First-principles data

formula  symmetry  system  experimental value  functional  remark  result
Al2S3  No. 12  -2% biaxial strain in the (001) plane  -  r²SCAN+D3(BJ)  -  distance from sulfur to the furthest atom in its first coordination sphere 2.295 angstrom; relative change in the (001) interplanar spacing 1.076 %
Cs3La3S3Te2Se  No. 8  -  -  HISS  -  polycrystalline transverse sound velocity 2.016 km s⁻¹; elastic-constant Debye temperature TD 201.2 K
TaNbC  No. 8  -  -  DFT-r2SCAN  -  cell volume per atom 13.9 Å³/atom
Ge2Si3C2  No. 160  at 4 GPa  -  DFT-PBEsol  -  lowest q = 0 optical phonon frequency ν_opt (minus sign if imaginary) 29.93 cm⁻¹
Fe5NiGa2  No. 139  -3% biaxial strain in the (100) plane  -  DFT-r2SCAN  -  DOS within ~0.2 eV of EF 0.512 states/eV per atom; near-EF spin polarization -61.40 %; highest spin moment of any atom 2.645 μ_B; strain energy per atom 26.69 meV per atom; average in-plane stress (tensile positive) -12.58 GPa
MgLa2SnO6  No. 148  +0.8% uniaxial strain along [0001]  -  DFT-r2SCAN  -  unit-cell parameter a 5.698 angstrom; unit-cell parameter c 13.82 angstrom; density 6.625 g/cc; mean nearest-neighbor separation 2.121 angstrom; shortest La–X distance (X in the first shell) 2.381 angstrom; distance from lanthanum to the furthest atom in its first coordination sphere 2.381 angstrom
CuAsS  No. 164  on the lattice of CuAsSe  -  DFT-PBEsol  without LO-TO splitting  highest optical phonon frequency at Γ 314 cm⁻¹
WZrC2  No. 166  -  -  HISS+SOC  -  DOS within ~0.2 eV of EF 0.214 states/eV per atom; average band velocity magnitude at EF 7.548 10⁵ m/s
La2HfZrGe2  Immm  -  -  DFT-HSE06  -  heat of formation -0.69 eV atom⁻¹
wurtzite BeS  -  -1.5% biaxial strain in the (11-20) plane  unstrained BeS (F-43m): band gap = 5.5 eV  GLLB-SC  -  calculated bandgap 5.57 eV
RbLi2SbBr6  No. 148  -1.6% biaxial strain in the (0001) plane  -  DFT-r2SCAN  -  strain energy per atom 1.978 meV per atom; average in-plane stress (tensile positive) -0.591 GPa
Hf2Sn2Te5S3  P1  -  -  r²SCAN+D3(BJ)  -  cell volume per atom 30.1 Å³/atom
NaAlPoTe  Ima2  -  -  vdW-DF-C09  -  cell volume per atom 29.4 Å³/atom
KRb3Pt2H4  P-4m2  -  -  r²SCAN+D3(BJ)-ATM  -  heat of formation -0.38 eV atom⁻¹
Y2Ni3P4  P-4m2  -  -  OFR2  doubtful: it includes the strain energy of another functional's geometry  heat of formation -1.10 eV atom⁻¹
TaNbW2C2  No. 6  -  -  r²SCAN+rVV10  -  heat of formation -0.37 eV atom⁻¹